L12 Ni3Pt was studied in DFT (PBE) (remark: doubtful: the average over energy may be far from the value at the Fermi level itself, and can even change the other way), where its DOS near EF (about ±0.4 eV) equals 1.517 states/eV per atom.
A N atom occupying an O lattice site (NO) (site 1 of 2) in CO4Si (space group #20) (6.25% N-doped) was studied in DFT (PBEsol), where its theoretical largest energy gap near the Fermi level equals 4.954 eV and its theoretical E_gap (HOMO-LUMO) equals 0.982 eV.
CaGeSr(001) surface (space group #62) (9.2 Å thick film) was studied in PET-MAD-S 1.6 (machine-learned potential), where its surface energy equals 0.70 J/m².
TaTi3Zn2Si2 (space group Fmm2) was studied in DFT (PBEsol), where its formation energy from the elements equals -0.39 eV/atom.
MgO3Zn2(010) surface (space group #44) (19.4 Å thick film) was studied in rigid-ion Morse (force field), where its surface energy equals 1.28 J/m².
Within DFT (r2SCAN), a neutral C vacancy in Re2C (space group P63/mmc) (24-atom cell) is found to have an average outward breathing displacement of the defect's nearest neighbours of -0.004 Å and a largest host-atom relaxation distance of 0.029 Å.
Within DFT (PBE), Bi2MgSn(11-20) surface (space group #160) (9.7 Å thick film) (remark: doubtful: the gap is so narrow that the bands may be crossed or inverted) is found to have a theoretical direct band gap of 0.214 eV.
Within DFT (PBEsol), Al2AsInP2 (space group #156) (remark: without LO-TO splitting) is found to have a top zone-centre optical mode of 428 cm-1.
Within DFT (PBEsol), the (100) surface plane of Ni2Si (dinickel silicide) (space group #62) (4.9 Å thick film) is found to have a surface energy of 2.11 J/m².
Within DFT (r2SCAN), a Cl atom occupying a Se lattice site (ClSe) (6-fold site) in Bi2Se (space group #164) (substituted fraction x = 1/12) is found to have a DOS near EF (about ±0.4 eV) of 0.459 states/eV per atom.
Within DFT (PBE), a neutral Ti vacancy (VTi) (site 2 of 2) in HfN4NbTi2 (space group #25) (supercell size: 32 atoms) is found to have an average outward breathing displacement of the defect's nearest neighbours of 0.048 Å and a largest host-atom relaxation distance of 0.127 Å.
L21 AlMnNi2 was studied in DFT (PBEsol), where its DOS near EF (about ±0.4 eV) equals 0.674 states/eV per atom, its degree of spin polarisation around EF equals -31.86 % and its largest single-site spin moment (m_max) equals 3.190 μB.
Within HSE06@PBE, Y2O3 (yttrium oxide) (space group #167) is found to have a theoretical direct band gap of 6.202 eV. In the lab, Y2O3 (Ia-3) shows a band gap of 5.6 eV (approximate).
A La atom occupying a Ba lattice site (LaBa) in Ba3P (space group #162) (substituted fraction x = 1/18) was studied in DFT (PBEsol), where its substitution energy E_sub equals 0.49 eV.
Within DFT (PBEsol), wurtzite aluminum antimonide(11-20) surface (space group #186) (6.5 Å thick film) is found to have an E_vac − E_CBM of 4.58 eV. In experiments on AlSb (zincblende, F-43m), the electron affinity is 3.53 eV (single crystal).
Within DFT (PBEsol), the (110) surface of fluorite-type PtGa2 (space group Fm-3m) (8.4 Å film) is found to have a DOS near EF (about ±0.2 eV) of 0.375 states/eV per atom.